Within TASK, V_Si near the interface of Si₀.₇₅Ge₀.₂₅ grown pseudomorphically on Si(001) (3.4 Å into the Si0.75Ge0.25 from interface 1, at a site bonded to 4 Si) (remark: one site in one model; a nearby site is lower; a lower state of another sort isn't counted; the same calculation in HSE06 missed its lab check) is found to have an effective correlation energy U (charge +1) of 0.03 eV, an effective correlation energy U (charge 0) of 0.85 eV and an effective correlation energy U (charge -1) of -0.61 eV.

the self-trapped-hole peroxide state (q = +2) in a-In-Ga-Zn-O with In:Ga:Zn = 3:2:1 (mean over sites at the top of the valence band) was studied in HSE06 (relaxed in HSE06) (remark: a learned potential made the glass; not checked against measurements, and a related check on crystals missed), where its effective correlation energy U equals -0.60 eV.

Within TASK, a Ge vacancy near the SiO₂/Si₀.₇₅Ge₀.₂₅(001) interface (Si₀.₇₅Ge₀.₂₅ strained to Si) (0.5 Å into the Si0.75Ge0.25 from interface 1, at a site bonded to 1 Ge + 3 Si) (remark: one site in one model; includes a wider rearrangement of the stack; a lower state of another sort isn't counted; the same calculation in HSE06 missed its lab check) is found to have an effective correlation energy U (charge -1) of -0.13 eV.

an O vacancy near the interface of orthorhombic Hf₀.₅Zr₀.₅O₂(100) on amorphous Al₂O₃ (0.0 Å into the amorphous Al2O3 from interface 1, at a site bonded to 2 Al + 1 Hf + 1 Zr) was studied in HSE06 (remark: one site in one model; a lower structure may be missing; this method missed its lab check), where its effective correlation energy U (charge +1) equals 0.26 eV.

Within HISS, an O₂_i molecule in a-In-Ga-Zn-O at an In:Ga:Zn atomic ratio of 1:1:2 (at a site beside a void where it rests at charge 0 as a triplet O2 molecule, with O bonded to no metal, and O bonded to no metal) (remark: a learned potential made the glass; not checked against measurements, and a related check on crystals missed; one site in one model; includes a lasting rearrangement of the glass) is found to have an effective correlation energy U of -0.60 eV.

O_i in a-InGaZnO₄ (at a site where it rests at charge 0 as a peroxide ion, with O bonded to Ga at 1.91 Å, In at 2.13 Å, and O bonded to In at 2.19 Å, In at 2.33 Å) was studied in HSE06 (relaxed in HSE06) (remark: a learned potential made the glass; not checked against measurements, and a related check on crystals missed; one site in one model; includes a lasting rearrangement of the glass), where its effective correlation energy U equals -0.65 eV.

Within TASK, interstitial hydrogen close to the interface between pseudomorphic Al₀.₂₅Ga₀.₇₅N and GaN(0001) (2.7 Å into the GaN from interface 1, the Ga face, (0001), of GaN against Al0.25Ga0.75N, bonded to 1 N at charge +1, bonded to 3 Ga at charge -1) (remark: one site in one model; its depth differs with its charge; the same calculation in HSE06 missed its lab check) is found to have an effective correlation energy U (charge 0) of -1.94 eV.

Within r²SCAN, an As vacancy close to the interface between Al₂O₃ and the cation-terminated (001) surface of In₀.₅Ga₀.₅As (4.8 Å into the In0.5Ga0.5As from interface 2, the lower cation-terminated (001) face of In0.5Ga0.5As against Al2O3, at a site bonded to 2 Ga + 2 In) (remark: one site in one model; includes a wider rearrangement of the stack; the same calculation in HSE06 missed its lab check) is found to have an effective correlation energy U (charge -1) of 0.61 eV.